Computed values

## gas-phase ligand exchange between RhCl3 and AlI3 to form RhCl2I and AlClI2
ωB97M-V//ωB97X-D3(BJ) results
remark: not checked against measurements; a ground state's spin is unsure
heat of reaction ΔH at 298 K: -61.2 kJ mol⁻¹
Gibbs free energy of the products relative to the reactants at 100 °C and 1 bar: -70.0 kJ mol⁻¹
Gibbs free energy of the products relative to the reactants at 200 °C and 1 bar: -72.5 kJ mol⁻¹
Gibbs free energy of the products relative to the reactants at 300 °C and 1 bar: -75.1 kJ mol⁻¹
Gibbs free energy of the products relative to the reactants at 400 °C and 1 bar: -77.7 kJ mol⁻¹

## the gas-phase reaction MoCl4(thf)2 + H2 → MoHCl3(thf)2 + HCl, thf: tetrahydrofuran
ωB97M-V//PBE0-D3(BJ) results
remark: not checked against measurements
heat of reaction at 298 K (ΔH, negative if exothermic): 107.3 kJ mol⁻¹
Gibbs free energy change of the reaction at 298 K and 1 bar: 93 kJ mol⁻¹
Gibbs free energy change of the reaction at 500 K and 1 bar: 84 kJ mol⁻¹
Gibbs free energy change of the reaction at 700 K and 1 bar: 77 kJ mol⁻¹

## gas-phase ligand exchange Ir(EtCp)(chd) + AlH3 → IrH(chd) + AlH2(EtCp), chd: 1,3-cyclohexadiene
r2SCAN-D4//ωB97X-D3(BJ) results
remark: not checked against measurements
heat of reaction ΔH at 298 K: 140.9 kJ mol⁻¹

## gas-phase reaction Ir(EtCp)(CO)2 → Ir(CO)2 + EtCp
r2SCAN-D4//PBE0-D3(BJ) results
remark: not checked against measurements; spin-orbit coupling is treated only roughly
ΔH_rxn at 298 K: 381.6 kJ mol⁻¹

## the gas-phase reaction SnH3(SiH3) → SnH2 + SiH4
ωB97M(2)//PBE0-D3(BJ) results
remark: not checked against measurements
heat of reaction at 298 K (ΔH, negative if exothermic): 100.0 kJ mol⁻¹

## gas-phase reaction MoO2Br2 → MoO2Br + Br
ωB97M(2)//PBE0-D3(BJ) results
remark: not checked against measurements
ΔH_rxn at 298 K: 354.9 kJ mol⁻¹

## gas-phase reaction Si(CH3)3(N(CH3)2) + cyclo[OSiH2OSiH2OSiH2] → Si(CH3)3(OSiH2OSiH2OSiH2N(CH3)2), second reactant: a molecular model of a siloxane ring of three Si; surface modeled: silica
ωB97M-V//ωB97X-D3(BJ) results
remark: not checked against measurements
heat of reaction ΔH at 298 K: -52.5 kJ mol⁻¹
Gibbs free energy of the products relative to the reactants at 100 °C and 1 bar: 7.1 kJ mol⁻¹
Gibbs free energy of the products relative to the reactants at 200 °C and 1 bar: 24.3 kJ mol⁻¹
Gibbs free energy of the products relative to the reactants at 300 °C and 1 bar: 41.4 kJ mol⁻¹
Gibbs free energy of the products relative to the reactants at 400 °C and 1 bar: 58.5 kJ mol⁻¹

## gas-phase reaction Bi(OtBu)3 → Bi(OH)(OtBu)2 + Me2C=CH2
ωB97M(2)//PBE0-D3(BJ) results
remark: not checked against measurements
heat of reaction at 298 K (ΔH, negative if exothermic): 64.3 kJ mol⁻¹

## bimolecular gas-phase abstraction step CH3 + SiHCl3 → CH4 + SiCl3
PW6B95-D3(BJ)//ωB97X-D3(BJ) results
heat of reaction ΔH at 298 K: -63.2 kJ mol⁻¹

## gas-phase reaction MoOF4 + SiH(NH2)3 → MoH(O)F3 + SiF(NH2)3, second reactant: a molecular model of a hydride on nitride; surface modeled: silicon nitride
ωB97M-V//ωB97X-D3(BJ) results
remark: not checked against measurements
heat of reaction ΔH at 298 K: -60.6 kJ mol⁻¹
Gibbs free energy of the products relative to the reactants at 100 °C and 1 bar: -66.2 kJ mol⁻¹
Gibbs free energy of the products relative to the reactants at 200 °C and 1 bar: -67.9 kJ mol⁻¹
Gibbs free energy of the products relative to the reactants at 300 °C and 1 bar: -69.5 kJ mol⁻¹
Gibbs free energy of the products relative to the reactants at 400 °C and 1 bar: -71.2 kJ mol⁻¹

## gas-phase reaction ZrCp(OtBu)3 → ZrCp(OH)(OtBu)2 + Me2C=CH2
r2SCAN-D4//PBE0-D3(BJ) results
remark: not checked against measurements
heat of reaction at 298 K (ΔH, negative if exothermic): 76.0 kJ mol⁻¹

## gas-phase ligand exchange between PtF6 and Si2H6 to form PtHF5 and SiH3SiH2F
ωB97M-V//ωB97X-D3(BJ) results
remark: not checked against measurements; a species has a lower, rearranged form; strong spin-orbit coupling is left out
heat of reaction ΔH at 298 K: -227.5 kJ mol⁻¹
Gibbs free energy of the products relative to the reactants at 100 °C and 1 bar: -248.5 kJ mol⁻¹
Gibbs free energy of the products relative to the reactants at 200 °C and 1 bar: -253.7 kJ mol⁻¹
Gibbs free energy of the products relative to the reactants at 300 °C and 1 bar: -258.9 kJ mol⁻¹
Gibbs free energy of the products relative to the reactants at 400 °C and 1 bar: -264.1 kJ mol⁻¹

## gas-phase reaction SiH2I2 + HF → SiH2FI + HI
r2SCAN-D4//PBE0-D3(BJ) results
heat of reaction at 298 K (ΔH, negative if exothermic): -54.2 kJ mol⁻¹

## gas-phase reaction between Si2H6 and atomic Br yielding SiH3SiH2 and HBr by abstraction
PBE0-D3(BJ)//ωB97X-D3(BJ) results
heat of reaction ΔH at 298 K: -3.0 kJ mol⁻¹

## gas-phase reaction MoO2(iPr-amd)2 + H2 → MoO2H(iPr-amd) + HiPr-amd, iPr-amd: N,N'-diisopropylacetamidinato
r2SCAN-D4//PBE0-D3(BJ) results
remark: not checked against measurements
heat of reaction at 298 K (ΔH, negative if exothermic): 79.6 kJ mol⁻¹

## gas-phase reaction Mg(OEt)2 + H2O → Mg(OH)(OEt) + EtOH
PBE0-D3(BJ) results
remark: not checked against measurements
heat of reaction at 298 K (ΔH, negative if exothermic): 1.9 kJ mol⁻¹
molar reaction entropy Δ_rS_m at 298 K and 1 bar: 27 J/(mol K)